{"compound": "AlN", "system": "nitrogen–aluminum divacancy (v_{N}–v_{Al}), total spin moment of 1 μB in the +3 charge state and 0 μB in the +2 charge state, with a metastable structure in the +2 charge state", "method": "DFT (r2SCAN)", "remark": "the spin is unsure; may be a broken-symmetry spin state; one charge would lose its carrier to a band", "configuration-coordinate difference ΔQ between the q = +3 and q = +2 equilibrium geometries [amu^½ Å]": 1.07, "max. atomic displacement, +3/+2 [Å]": 0.14}
{"compound": "rutile SnO₂", "system": "iron incorporated on the tin sublattice (Fe_{Sn}), spin state with total moment 3 μB for defect charge +1 and 4 μB for defect charge 0", "method": "HISS", "configuration-coordinate difference ΔQ between the q = +1 and q = 0 equilibrium geometries [amu^½ Å]": 1.48, "max. atomic displacement, +1/0 [Å]": 0.15}
{"compound": "antiferrodistortive SrTiO₃", "system": "gold incorporated on the titanium sublattice (Au_{Ti}), spin state with total moment 1 μB for defect charge -2 and 0 μB for defect charge -3", "method": "DD-r2SCAN", "remark": "one charge is never the lowest (negative U); depends on the cell's size; may include a distortion of the host itself", "configuration-coordinate difference ΔQ between the q = -2 and q = -3 equilibrium geometries [amu^½ Å]": 15.07, "max. atomic displacement, -2/-3 [Å]": 0.91}
{"compound": "zinc-blende GaAs", "space_group": "F-43m", "system": "Ag on Ga's site, net spin 1 μB at charge -1 and 0 μB at charge -2", "method": "HISS", "configuration-coordinate difference ΔQ between the q = -1 and q = -2 equilibrium geometries [amu^½ Å]": 2.13, "max. atomic displacement, -1/-2 [Å]": 0.08}
{"compound": "4H-SiC", "system": "fluorine incorporated on the carbon sublattice complexed with a carbon antisite on the silicon site (F_{C}–C_{Si}), on a hexagonal Si lattice site and a quasi-cubic C lattice site, total spin moment 1 μB in the 0 charge state and 0 μB in the -1 charge state", "method": "DD-r2SCAN", "configuration-coordinate difference ΔQ between the q = 0 and q = -1 equilibrium geometries [amu^½ Å]": 1.22, "max. atomic displacement, 0/-1 [Å]": 0.24}
{"compound": "InGaZnO₄", "space_group": "P2/m", "system": "lithium incorporated on the zinc sublattice complexed with lithium incorporated on the zinc sublattice (Li_{Zn}–Li_{Zn}), ordered cations, spin moment of 0 μB in the 0 charge state and 1 μB in the -1 charge state, with the -1 state in a metastable geometry", "method": "DD-r2SCAN", "configuration-coordinate difference ΔQ between the q = 0 and q = -1 equilibrium geometries [amu^½ Å]": 7.11, "max. atomic displacement, 0/-1 [Å]": 1.19}
{"compound": "GaN", "system": "missing gallium atom complexed with aluminum incorporated on the gallium sublattice (v_{Ga}–Al_{Ga}), total spin moment of 2 μB in the +1 charge state and 3 μB in the 0 charge state, with a metastable structure in the +1 charge state", "method": "DFT (r2SCAN)", "remark": "may be a broken-symmetry spin state; the spin is unsure", "configuration-coordinate difference ΔQ between the q = +1 and q = 0 equilibrium geometries [amu^½ Å]": 1.15, "max. atomic displacement, +1/0 [Å]": 0.06}
{"compound": "monoclinic HfO2", "space_group": "P21/c", "system": "vacancy of Hf next to interstitial H, net spin 1 μB at charge 0 and 0 μB at charge -1", "method": "DD-r2SCAN", "configuration-coordinate difference ΔQ between the q = 0 and q = -1 equilibrium geometries [amu^½ Å]": 3.49, "max. atomic displacement, 0/-1 [Å]": 0.15}